Task: estimate the r²SCAN+rVV10 result for MnAsS4 [C2/m, No. 12].
Answer: ρ_calc 3.724 g/cm3, average nearest-neighbor distance 2.338 Å and average distance d_avg from S to the 3 nearest atoms 2.379 Å

Task: estimate the PBEsol result for Li2SiSe3 [Cmc21, No. 36].
Answer: ρ_calc 3.406 g/cm3, average nearest-neighbor distance 2.343 Å, length of lattice vector a 12.16 Å, unit-cell edge length b 7.102 Å, length of lattice vector c 6.296 Å and mean nearest-neighbour distance of Se 2.264 Å

Q: What does PBEsol give for Sr2B4SnPbS12 [P-1]?
A: The ρ_calc is 3.406 g/cm3, the average nearest-neighbor distance is 1.996 Å, the length of lattice vector a is 6.067 Å, the unit-cell edge length b is 7.856 Å, the length of lattice vector c is 10.63 Å and the average distance d_avg from Pb to the 6 nearest atoms is 2.722 Å.

Task: estimate the r2SCAN result for Ag2ZnAsSe2S2 [C2, No. 5].
Answer: ρ_calc 5.042 g/cm3, average nearest-neighbor distance 2.420 Å, length of lattice vector a 8.289 Å, unit-cell edge length b 10.91 Å, length of lattice vector c 5.863 Å and conventional unit cell angle β 134.1 °

Q: What does r2SCAN give for Pt4Ag2SeS5 [Cm, No. 8]?
A: The ρ_calc is 8.954 g/cm3, the average nearest-neighbor distance is 2.427 Å, the length of lattice vector a is 12.44 Å, the unit-cell edge length b is 7.109 Å, the length of lattice vector c is 5.181 Å and the conventional unit cell angle β is 90.12 °.

Task: estimate the HSE06 result for AgInTe2 [Pna21, No. 33].
Answer: ρ_calc 5.798 g/cm3, average nearest-neighbor distance 2.802 Å, length of lattice vector a 7.898 Å, unit-cell edge length b 9.203 Å, length of lattice vector c 7.531 Å and average distance d_avg from Te to the 4 nearest atoms 2.812 Å
When AgInTe2 (chalcopyrite, I-42d) is measured, the density is 6.12 g/cm³ (X-ray).

Q: What does r2SCAN give for In4Al4N2As5P [Cm, No. 8]?
A: The ρ_calc is 4.840 g/cm3, the average nearest-neighbor distance is 2.255 Å, the length of lattice vector a is 13.48 Å, the unit-cell edge length b is 7.977 Å, the length of lattice vector c is 7.829 Å and the conventional unit cell angle β is 125.3 °.

Q: What does r2SCAN give for Sc6As2SeS3 [C2, No. 5]?
A: The ρ_calc is 4.311 g/cm3, the average nearest-neighbor distance is 2.627 Å, the length of lattice vector a is 6.548 Å, the unit-cell edge length b is 11.32 Å, the length of lattice vector c is 6.553 Å and the conventional unit cell angle β is 109.4 °.

Q: What does r2SCAN give for Sc2VFeO6 [P21/c, No. 14]?
A: The ρ_calc is 4.735 g/cm3, the average nearest-neighbor distance is 1.999 Å, the length of lattice vector a is 5.043 Å, the unit-cell edge length b is 5.367 Å, the length of lattice vector c is 9.097 Å and the conventional unit cell angle β is 123.5 °.

Task: estimate the r²SCAN+rVV10 result for Mo3Se2S2Te2 [Cm, No. 8].
Answer: ρ_calc 6.616 g/cm3, average nearest-neighbor distance 2.505 Å, length of lattice vector a 13.41 Å, unit-cell edge length b 3.340 Å, length of lattice vector c 10.19 Å and conventional unit cell angle β 122.7 °

Q: What does r2SCAN give for Zr4Mo4SiGe3 [Pm, No. 6]?
A: The ρ_calc is 7.951 g/cm3, the average nearest-neighbor distance is 2.631 Å, the length of lattice vector a is 7.025 Å, the unit-cell edge length b is 3.557 Å, the length of lattice vector c is 8.314 Å and the conventional unit cell angle β is 90.26 °.

Task: estimate the r2SCAN result for ordered Mo0.25W0.75Rh2 [Cm, No. 8].
Answer: ρ_calc 14.29 g/cm3, average nearest-neighbor distance 2.692 Å, length of lattice vector a 5.506 Å, unit-cell edge length b 8.746 Å, length of lattice vector c 7.229 Å and conventional unit cell angle β 101.0 °

Q: What does r2SCAN give for Ni9Hf7Ti2 [Cm, No. 8]?
A: The ρ_calc is 11.31 g/cm3, the average nearest-neighbor distance is 2.548 Å, the length of lattice vector a is 7.522 Å, the unit-cell edge length b is 13.65 Å, the length of lattice vector c is 5.361 Å and the conventional unit cell angle β is 91.40 °.

Task: estimate the r2SCAN result for IrCoAl2 [P4/mmm, No. 123] (remark: doubtful).
Answer: ρ_calc 10.09 g/cm3, average nearest-neighbor distance 2.518 Å, length of lattice vector a 5.859 Å, length of lattice vector c 5.848 Å and average distance d_avg from Ir to the 8 nearest atoms 2.550 Å

Q: What does r2SCAN give for Be2GeSiAsP3 [P1, No. 1]?
A: The ρ_calc is 3.378 g/cm3, the average nearest-neighbor distance is 2.211 Å, the length of lattice vector a is 5.201 Å, the unit-cell edge length b is 5.208 Å, the length of lattice vector c is 6.366 Å and the average distance d_avg from P to the 4 nearest atoms is 2.237 Å.

Q: What does r2SCAN give for Al3NiPt [P3m1, No. 156]?
A: The ρ_calc is 7.516 g/cm3, the average nearest-neighbor distance is 2.469 Å, the average distance d_avg from Ni to the 11 nearest atoms is 2.608 Å and the average distance d_avg from Pt to the 11 nearest atoms is 2.632 Å.